With PBE, we obtain for the (001) surface of InBi in P4/nmm (4.9 Å film) a surface energy per unit area of 0.22 J m⁻².

Calculations on a sheet of WSeTe in P63mc (2 layers) with HSEsol yield a calculated energy gap of 1.26 eV.

With PBEsol, we obtain for Sn3SiGe4 in P-43m a volume per atom of 26.6 Å³ per atom.

With PBE+D3(BJ), we obtain for In3GaTeSe3 in P3m1 an E_f of -0.42 eV per atom.

With MACE-MPA-0 (machine-learned potential), we obtain for a (100) slab of ordered Hf0.5Ti0.5O2 in I-4m2 (3.9 Å thick) a surface energy per unit area of 0.59 J m⁻².

Calculations on a (11-20) slab of rhombohedral LaAlO3 (8.0 Å thick) with PET-OMat-S (machine-learned potential) yield a surface energy per unit area of 1.14 J m⁻².

Calculations on the (11-20) surface of GaBAs2 in R3m (14.9 Å film) with PBE+D3(BJ) (remark: doubtful: it includes the strain energy of another functional's geometry) yield a surface energy per unit area of 0.67 J m⁻².

With PBE, we obtain for IrPt3 in Pm-3m a mass per unit volume of 21.06 g/cm3, a mean distance to the closest neighbouring atom of 2.788 angstrom, a lattice constant a of 3.943 angstrom, an average distance d_avg from Pt to the 12 nearest atoms of 2.788 angstrom and an average distance d_avg from Ir to the 12 nearest atoms of 2.788 angstrom.

With PBE+D3(BJ), we obtain for the Cl(S) defect (site 2 of 2) in TaS2 in R-3m (sublattice concentration 1/16) a lattice constant a of 3.350 angstrom, a lattice parameter c of 35.23 angstrom, a mean dopant–neighbour distance over the 3 closest atoms of 2.606 angstrom and a per-atom volume change ΔV/V0 of 1.376 %.

With LDA, we obtain for the (100) surface of MgPb in Pmma (10.7 Å film) a work function φ of 3.69 eV.

Calculations on an ultrathin sheet of GeSSe in P3m1 (2 monolayers) with HSE06 yield a calculated energy gap of 0.53 eV.

With PBE, we obtain for a (100) slab of AuCu2Sn in Ama2 (8.7 Å thick) a near-Fermi-level density of states (DOS, window half-width ≈ 0.2 eV) of 0.262 states/eV per atom.

With HSE06+D3(BJ)-ATM, we obtain for TiSi3O8 in P2/m a calculated width of the largest electronic gap close to EF of 2.829 eV and a calculated occupied-unoccupied gap of 2.829 eV.

With r2SCAN+rVV10, we obtain for vanadium on the Sn site (site 1 of 3) in Sn3Ge2SiN8 in Pm (with 16.7% vanadium) a total spin moment ms of the cell of 1 Bohr magnetons and a maximum local spin moment of 0.953 Bohr magnetons.

With PBEsol, we obtain for a (11-20) slab of Ti4CN3 in R-3m (4.5 Å thick) a surface energy per unit area of 3.36 J m⁻².

Calculations on a (11-20) slab of Y2ScAlO6 in P-6m2 (5.3 Å thick) with WC yield an EA of 1.55 eV.

With PBE+D3(BJ), we obtain for BiSbSeTe2 in R3m an E_f of -0.22 eV per atom.

Calculations on the (001) surface of FeB-type MnB in Pnma (4.1 Å film) with vdW-DF-C09 (remark: doubtful) yield a calculated energy gap of 0.00 eV. In experiments on bulk MnB (Pnma), the band gap is 0 eV (a metal, no gap).

Calculations on a (11-20) slab of Bi (~12 Å thick) with PBE yield a lattice constant a of 4.830 angstrom, a cell length b of 6.663 angstrom, a mean distance to the closest neighbouring atom of 3.001 angstrom and an out-of-plane distance between the outermost atoms of 8.790 angstrom.

With LDA, we obtain for a sheet of Ga2SeS in C2/m (2 layers) a hole effective mass (harmonic mean over directions) of 2.884 mₑ.

Calculations on the Fe(Co) defect in CoB in Pnma (with 25% iron) with PBEsol yield a lattice constant a of 5.129 angstrom, a cell length b of 3.026 angstrom, a lattice parameter c of 3.902 angstrom, a mean dopant–neighbour distance over the 7 closest atoms of 2.105 angstrom and a per-atom volume change ΔV/V0 of 0.679 %.

With PBEsol, we obtain for the (11-20) surface of Al2AsSb in R3m (10.4 Å film) an EA of 4.57 eV.

Calculations on the Hg(Ga) defect in a sheet of ordered In0.5Ga0.5Te (sublattice concentration 1/9) with HSE06 yield an ionisation energy of 5.48 eV.

Calculations on a (11-20) slab of Ga3AsSb2 in P3m1 (4.2 Å thick) with PBEsol yield an EA of 3.88 eV.